DFT results

cubic potassium trifluorozincate, +2% uniaxial strain along [001], other dimensions held / PBE+D3 / electron effective mass: 0.71 electron masses
Sr<sub>2</sub>CdP<sub>2</sub> (Ibam), on the lattice of Sr2ZnP2 / PBE / mean distance to the nearest neighbour: 2.758 Å / mean distance from the Cd site to its 4 nearest neighbours: 2.616 Å